We ran HSE06 on r2SCAN geometries on an In atom (bonded to 5 O; 3.91 Å from the defect) at interstitial H (charge -1; as H on metal; nearest metals In at 1.8 Å, In at 2.0 Å, Ga at 2.4 Å, Ga at 3.3 Å and Ga at 3.6 Å) in indium gallium oxide (amorphous, 2 In per 1 Ga) (remark: such values missed their lab check, which had only other elements; a learned potential made the glass; usually not the lowest form at this charge; the sign means little, as η is near 1) and found that its ¹¹⁵In quadrupolar coupling constant C_Q is -280 MHz. We ran LAK on r2SCAN geometries on an In atom (bonded to 6 O; 3.48 Å from the defect) at an O vacancy holding one H (charge +1; as H on metal; the missing O was bonded to 1 In, 1 Ga and 1 Zn; nearest metals Ga at 1.7 Å, Zn at 1.8 Å, In at 2.3 Å, Zn at 3.4 Å and In at 3.5 Å) in amorphous 5:1:3 indium-gallium-zinc oxide (remark: such values missed their lab check, which had only other elements; a learned potential made the glass) and found that its ¹¹⁵In quadrupolar coupling constant C_Q is 111 MHz. We ran r²SCAN on an O atom (bonded to 2 Ga and 1 Zn; 3.22 Å from the defect) at interstitial H (charge +1; as a hydroxyl; nearest metals Ga at 2.6 Å, In at 2.7 Å, In at 2.7 Å, Zn at 3.2 Å and Ga at 3.2 Å) in amorphous In-Ga-Zn oxide (In:Ga:Zn = 2:3:1) (remark: not checked against measurements; a learned potential made the glass; includes a lasting rearrangement of the glass; without the cell's charged background, about 0.2 eV higher per unit of positive charge; with the core hole its sign may differ) and found that its O 1s binding energy shift without final-state effects, relative to the O average in the defect-free film is 0.65 eV and its initial-state oxygen 1s core-electron binding energy minus that of the same atom without the defect is 0.07 eV. We ran LAK on r2SCAN geometries on an O atom (bonded to 4 Zn at 1.95 to 2.08 Å) in amorphous Ga-Zn oxide (Ga:Zn = 1:5) (defect-free, quenched sample 3) (remark: such values missed their lab check; a learned potential made the glass) and found that its ¹⁷O quadrupole coupling C_Q (eQV_zz/h) is 1.63 MHz. When polar orthorhombic (Pca21) ZrO2 with Sc on 3.12% of the cation sites and V on 3.12% of the cation sites (stress-free, one quasi-random Zr30ScVO64 cell, lowest unconstrained path found for polarization reversal in 32 formula units) is calculated with DFT-LDA (remark: not checked against measurements; its saddle is one of uniform reversal), the barrier height for polarization switching is 20.7 meV per formula unit. When an iron substitutional on zinc (Fe_Zn) in ordered Mg0.125Zn0.875Se (F-43m, cubic) (ordered alloy, 24g Wyckoff site, 4-fold Se coordination, average bond length 2.46 Å) is calculated with HSE (remark: less sure for a partly filled d or f shell; the host's gap may be too narrow; this method missed its lab check), the charge-state transition level (+1/0) referenced to the VBM is 0.35 eV and the charge-state transition level (+1/0) under the CBM is 2.15 eV. When Mg in the Σ = 5 (310) symmetric tilt boundary of fcc Al, tilt axis [001] (solute coverage 0.99 atoms/nm²) is calculated with RPBE (remark: the same calculation in r2SCAN missed its lab check), the impurity segregation energy at its preferred segregation site, relative to its preferred site in bulk aluminum (negative if bound) is -0.49 eV. When an ordered monolayer of the sulfonic acid C8H18O3S (R-SO3H → RSO3* + H*, R = octyl, H* on a surface anion) on bare tetragonal SrTiO3(001), TiO2-ended (4.95 molecules per nm², 3 per cell) is calculated with rev-vdW-DF2 (remark: this kind of calculation missed its lab check; such changes were mostly too negative), the Φ_coated − Φ_uncoated (step in E_vac at zero band bending) is -0.36 eV. We ran PBEsol on HSE06 geometries on a manganese substitutional on titanium (Mn_Ti) in anatase (TiO2) (charge -1, spin 2, about D2d symmetry, nucleus: Ti with 6 O at 1.92 to 2.02 Å, 3.02 Å from the atom with the most spin, mean of 4 alike) (remark: not checked against measurements) and found that its ⁴⁷Ti quadrupolar coupling constant is -2.95 MHz. We ran HSE on aluminum in an interstitial position (Al_i) in zinc-blende BN (in the q = +1 charge state) (remark: from a small supercell, whose images affect the defect strongly) and found that its Al self-force constant along the softest principal axis is 33.8 eV/Å², its on-site force constant of Al along the intermediate principal axis is 36.8 eV/Å² and its maximum principal value of the onsite force-constant tensor Φ_ii of the aluminum atom is 39.4 eV/Å². We ran r2SCAN with HSE06 band edges on a scandium substitutional on germanium (Sc_Ge) in rutile GeO2 (P42/mnm, tetragonal) (remark: a further charge may be stable; this method missed its lab check) and found that its highest stable defect charge state is 0.00 e and its lowest stable charge state q is -1 e. When an iron substitutional on gallium next to an indium substitutional on gallium (Fe_Ga–In_Ga) in β-Ga2O3 (charge +1, spin 2, on the Ga site with 6 O at a mean 2.00 Å and the Ga site with 6 O at a mean 2.00 Å, about C1 symmetry, nucleus: O with 2 Ga at 1.84 Å and 1 Fe at 1.97 Å, 1.97 Å from the atom with the most spin) is calculated with PBEsol on HSE06 geometries (remark: the ground state is unsure), the ¹⁷O isotropic hyperfine coupling constant is -25.1 MHz, the anisotropic ¹⁷O hyperfine coupling constant b (A∥ = a + 2b) is -2.11 MHz, the ¹⁷O quadrupolar coupling constant C_Q is 5.36 MHz and the Voronoi spin population of the atom is 0.179 electrons. When t-ZrO2:Y (P42/nmc) with 12.5% Y on the cation sublattice and 3.12% charge-compensating V_O on the O sublattice (in-plane cell vectors of the polar phase's (001) plane scaled by 0% biaxial strain, own orientation of lowest energy, one special quasi-random Zr28Y4O62 cell) is calculated with r2SCAN+rVV10 (remark: the tetragonal cell is distorted, and is tetragonal only on average), the cell volume normalised by the number of cation sites is 34.44 Å³ and the half the trace of the in-plane stress tensor (tensile positive) is 3.2 GPa. We ran LAK with a full core hole on r2SCAN geometries on an O atom (neighbours Zn at 1.96 Å (which has 4 O), Zn at 1.98 Å (4 O), Zn at 1.99 Å (4 O), In at 2.09 Å (5 O)) in indium zinc oxide (amorphous, 1 In per 2 Zn) (pristine, quenched model 4, 1 eV broadening, energies calibrated against the measured ZnO peak) (remark: such values missed their lab check; a learned potential made the glass) and found that its leading-edge position of the O K-edge XAS at σ_abs = 0.25 Mb is 531.90 eV, its intensity-weighted mean energy of the O K-edge absorption (528–548 eV) is 538.59 eV, its energy of the 1st of 3 peaks in the oxygen K-edge X-ray absorption spectrum is 535.0 eV, its O K-edge absorption peak energy (2nd of 3 peaks) is 537.6 eV and its energy of the 3rd of 3 absorption maxima at the oxygen K edge is 540.0 eV. When a C atom (bonded to 3 H and C; one of 3 alike) of intact adsorbed tBuOH on clean (111) surface of copper (coverage 1.14 × 10¹⁴ cm⁻²) is calculated with RPBE ΔSCF on r2SCAN+rVV10 geometries (remark: not checked against measurements; the hole is probably overscreened in this small cell), the core-level C 1s binding-energy shift (relative to C bonded to 3 H and C in gaseous tBuOH, after adding the adsorbate-free surface's work function) is -0.91 eV. We ran r2SCAN on r2SCAN+rVV10 geometries on an N atom (bonded to 2 C and Sn, and to Zr of the surface; one of 2 alike) of intact adsorbed Sn(NMe2)4 on clean monoclinic ZrO2(-111) surface (coverage 0.75 × 10¹⁴ cm⁻²) and found that its ground-state QTAIM charge of N is -1.29 e, its QTAIM charge of N in the presence of the core hole, including the hole's charge is -1.21 e, its extra electrons in the adsorbate's Bader volumes with the core hole relative to the ground state (overestimate of charge transfer) is 0.23 and its spread of the N 1s initial-state shifts across like atoms (highest minus lowest) is 0.31 eV.